DFT results

At the PET-OMat-S (machine-learned potential) level, B2 AuY [Pm-3m] shows a polycrystalline longitudinal sound velocity of 3.394 km s⁻¹, a polycrystalline transverse sound velocity of 1.614 km s⁻¹ and an elastic Debye temperature θ_D of 189.0 K.

At the SevenNet-l3i5 (machine-learned potential) level, L12 Ni3Ga shows a polycrystalline longitudinal sound velocity of 5.578 km s⁻¹, a polycrystalline transverse sound velocity of 2.751 km s⁻¹ and an elastic Debye temperature θ_D of 408.2 K.

According to DFT-PBE, Al4P2AsSb [Amm2] has a polycrystalline longitudinal sound velocity of 6.114 km s⁻¹, a polycrystalline transverse sound velocity of 3.495 km s⁻¹ and an elastic Debye temperature θ_D of 402.9 K.

At the LAK level, SnTiCa2O6 [Fm-3m] (remark: doubtful: the cell is unstable against strain in DFT) shows a polycrystalline longitudinal sound velocity of 8.204 km s⁻¹, a polycrystalline transverse sound velocity of 4.575 km s⁻¹ and an elastic Debye temperature θ_D of 654.8 K.